Computed values

According to r2SCAN meta-GGA, CaLaPuO6 in P-31c has an electron effective mass in the ab plane of 47 m_0.
According to r2SCAN+rVV10, K7O2I3 in Cmmm has a m_e*[001] of 0.31 m_0, an effective mass of electrons along the crystallographic a axis of 0.42 m_0 and an effective mass of electrons along the crystallographic b axis of 0.44 m_0.
According to r2SCAN+rVV10, Bi2Se4Cl7 in P-1 has an electron effective mass along a direction 9° from [100] of 1.5 m_0 and a m_e* (14° from [001]) of 6.1 m_0.
According to r2SCAN+rVV10, Ba2ZrSeS3 in Immm has an effective mass of electrons along the crystallographic a axis of 0.17 m_0 and an effective mass of electrons along the crystallographic b axis of 0.19 m_0.
According to r2SCAN meta-GGA, Cs2CaZnF6 in P-3m1 has an electron effective mass in the ab plane of 0.56 m_0 and a m_e*[001] of 0.50 m_0.
At the r2SCAN meta-GGA level, BaAl4As2O12 in I4/m shows an electron effective mass in the ab plane of 0.64 m_0 and a m_e*[001] of 0.54 m_0.
According to r2SCAN+rVV10, BaIn2Te4 in P4/nbm has an electron effective mass in the ab plane of 0.35 m_0 and a m_e*[001] of 0.18 m_0.
According to r2SCAN meta-GGA, Gd4N2Se3 in C2/m has an effective mass of electrons along the crystallographic b axis of 0.44 m_0, an electron effective mass along a direction 18° from [100] of 2.3 m_0 and an electron effective mass at 18° from c* of 4.8 m_0.
According to r2SCAN meta-GGA, TlIrIO6 in P312 has an electron effective mass in the ab plane of 3.9 m_0.
At the r2SCAN+rVV10 level, Ca3SbP in Cmcm shows an effective mass of electrons along the crystallographic b axis of 0.54 m_0, a m_e*[001] of 0.55 m_0 and an effective mass of electrons along the crystallographic a axis of 0.64 m_0.
At the r2SCAN+U level, K4MnMo3O12 in P-1 shows an effective mass of electrons along the crystallographic a axis of 3.7 m_0.
According to r2SCAN+rVV10, C16H6CoN10 in P21/c has a m_e* (7° from [001]) of 9.8 m_0 and a m_e* at 7° from the (100) plane normal of 46 m_0.
According to r2SCAN+rVV10, Rb2PaCl6 in P-3m1 has an electron effective mass in the ab plane of 5.8 m_0.
According to r2SCAN meta-GGA, FrTaF6 in R-3 has an electron effective mass in the ab plane of 26 m_0 and a m_e*[001] of 28 m_0.
At the r2SCAN meta-GGA level, LaCuZr2N4 in Cmcm shows an effective mass of electrons along the crystallographic a axis of 0.45 m_0, an effective mass of electrons along the crystallographic b axis of 1.2 m_0 and a m_e*[001] of 3.2 m_0.
At the r2SCAN meta-GGA level, LiMgSbO4 in Imma shows an effective mass of electrons along the crystallographic b axis of 0.36 m_0, a m_e*[001] of 0.43 m_0 and an effective mass of electrons along the crystallographic a axis of 0.49 m_0.
At the r2SCAN meta-GGA level, MgInAlS4 in I-4 shows an electron effective mass in the ab plane of 0.31 m_0 and a m_e*[001] of 0.40 m_0.
According to r2SCAN+rVV10, CrH2C4PO4 in Cmce has an effective mass of electrons along the crystallographic a axis of 11 m_0 and an effective mass of electrons along the crystallographic b axis of 14 m_0.
At the r2SCAN+rVV10 level, (I2)(AsF6) in C2/m shows an effective mass of electrons along the crystallographic b axis of 6.1 m_0.
According to r2SCAN+rVV10, BaGeP2 in I-42d has an electron effective mass in the ab plane of 0.36 m_0 and a m_e*[001] of 0.45 m_0.
According to r2SCAN meta-GGA, RbCuMnSe2 in I-4m2 has an electron effective mass in the ab plane of 0.32 m_0 and a m_e*[001] of 0.30 m_0.
At the r2SCAN meta-GGA level, Zn2(SeO4)(TeO3) in P21 shows an effective mass of electrons along the crystallographic b axis of 1.3 m_0, a m_e* (5° from [001]) of 1.4 m_0 and a m_e* at 5° from the (100) plane normal of 1.7 m_0.
At the r2SCAN+U level, LaCr2AmO6 in Pmc21 shows an effective mass of electrons along the crystallographic b axis of 9.5 m_0 and a m_e*[001] of 14 m_0.
At the r2SCAN+rVV10 level, C14H14AgClN4O6 in C2/c shows an effective mass of electrons along the crystallographic b axis of 1.3 m_0, a m_e* at 16° from the (100) plane normal of 2.3 m_0 and a m_e* (16° from [001]) of 40 m_0.
According to r2SCAN+rVV10, PrHIBr in P-3m1 has an electron effective mass in the ab plane of 1.7 m_0 and a m_e*[001] of 1.0 m_0.
At the r2SCAN+rVV10 level, BaSnTe2 in P4/mmm shows an electron effective mass in the ab plane of 0.13 m_0 and a m_e*[001] of 0.52 m_0.
According to r2SCAN+U, Li5Mn3Cr2O10 in P-1 has an effective electron mass at 3° to the [110] direction of 2.3 m_0, an effective electron mass at 4° to the [101] direction of 9.9 m_0 and an effective electron mass at 23° to the [1−1−1] direction of 48 m_0.
According to r2SCAN meta-GGA, Bi2CuO4 in I4/mmm has an electron effective mass in the ab plane of 0.53 m_0.
At the r2SCAN+rVV10 level, Ca4NBr5 in C2/m shows an effective mass of electrons along the crystallographic b axis of 0.77 m_0, an electron effective mass along a direction 13° from [100] of 0.95 m_0 and an electron effective mass at 13° from c* of 1.1 m_0.
At the r2SCAN meta-GGA level, Na2HoErS4 in P2/m shows an electron effective mass at 3° from c* of 0.74 m_0 and an electron effective mass perpendicular to that direction of 0.49 m_0.
At the r2SCAN+U+rVV10 level, UTiCl6 in C2/m shows a conduction-band effective mass along the [101] axis of 0.42 m_0.
At the r2SCAN+U level, AgNi2GaF8 in Cmmm shows an effective mass of electrons along the crystallographic a axis of 0.48 m_0, an effective mass of electrons along the crystallographic b axis of 0.49 m_0 and a m_e*[001] of 0.52 m_0.